Crystal & System & Functional & Remark & Result \\
\hline
Ge–Se pair (neutral atoms, isolated) & state: lowest found, energy reference: free atoms & scalar-relativistic PBE0 & not checked against measurements & pair interaction energy at an interatomic distance of 0.6 Å 972.0 eV; pair interaction energy at an interatomic distance of 0.7 Å 554.0 eV; pair interaction energy at an interatomic distance of 0.8 Å 313.5 eV; pair interaction energy at an interatomic distance of 0.9 Å 186.0 eV; pair interaction energy at an interatomic distance of 1 Å 114.8 eV; pair interaction energy at an interatomic distance of 1.1 Å 72.34 eV \\
an isolated pair of neutral Zn and Ir atoms & lowest electronic state found, relative to the separate atoms & scalar-relativistic Hartree-Fock & not checked against measurements & pair interaction energy at an interatomic distance of 0.8 Å 455.7 eV; pair interaction energy at an interatomic distance of 0.9 Å 275.1 eV \\
N–Mg pair (neutral atoms, isolated) & state: lowest found, energy reference: free atoms & scalar-relativistic ωB97M-V & not checked against measurements & pair interaction energy at an interatomic distance of 0.07 Å 10908.8 eV; pair interaction energy at an interatomic distance of 0.1 Å 6480.9 eV; pair interaction energy at an interatomic distance of 0.125 Å 4549.0 eV; pair interaction energy at an interatomic distance of 0.15 Å 3354.9 eV; pair interaction energy at an interatomic distance of 0.2 Å 2034.2 eV; pair interaction energy at an interatomic distance of 0.25 Å 1340.9 eV \\
Ag–Re pair (neutral atoms, isolated) & state: lowest found, energy reference: free atoms & scalar-relativistic ωB97M-V & not checked against measurements; lacks spin-orbit coupling, which matters here & pair interaction energy at an interatomic distance of 1.8 Å 8.292 eV; pair interaction energy at an interatomic distance of 2 Å 3.047 eV; pair interaction energy at an interatomic distance of 2.2 Å 0.722 eV; pair interaction energy at an interatomic distance of 2.4 Å -0.256 eV \\
Cl–Sc pair (neutral atoms, isolated) & state: lowest found, energy reference: free atoms & scalar-relativistic CCSD(T) & not checked against measurements & pair interaction energy at an interatomic distance of 0.15 Å 12214.0 eV; pair interaction energy at an interatomic distance of 0.2 Å 7016.6 eV; pair interaction energy at an interatomic distance of 0.25 Å 4503.1 eV; pair interaction energy at an interatomic distance of 0.3 Å 3029.2 eV; pair interaction energy at an interatomic distance of 0.35 Å 2071.7 eV; pair interaction energy at an interatomic distance of 0.4 Å 1467.1 eV \\
Y–Tc pair (neutral atoms, isolated) & state: lowest found, energy reference: free atoms & scalar-relativistic r²SCAN & not checked against measurements; r2SCAN's free Tc atom has a configuration that isn't the lowest in CCSD(T) & pair interaction energy at an interatomic distance of 1.6 Å 5.275 eV; pair interaction energy at an interatomic distance of 1.8 Å -0.748 eV; pair interaction energy at an interatomic distance of 2 Å -2.465 eV \\
an isolated pair of neutral Cl atoms & lowest electronic state found, relative to the separate atoms & scalar-relativistic r²SCAN & not checked against measurements & pair interaction energy at an interatomic distance of 0.45 Å 939.4 eV; pair interaction energy at an interatomic distance of 0.5 Å 704.0 eV; pair interaction energy at an interatomic distance of 0.6 Å 427.0 eV; pair interaction energy at an interatomic distance of 0.7 Å 279.0 eV; pair interaction energy at an interatomic distance of 0.8 Å 187.9 eV; pair interaction energy at an interatomic distance of 0.9 Å 123.2 eV \\
P–Ar pair (neutral atoms, isolated) & state: lowest found, energy reference: free atoms & scalar-relativistic LDA & not checked against measurements & pair interaction energy at an interatomic distance of 1.6 Å 6.092 eV; pair interaction energy at an interatomic distance of 1.8 Å 2.954 eV; pair interaction energy at an interatomic distance of 2 Å 1.719 eV; pair interaction energy at an interatomic distance of 2.2 Å 1.290 eV; pair interaction energy at an interatomic distance of 2.4 Å 0.749 eV; pair interaction energy at an interatomic distance of 2.6 Å 0.330 eV \\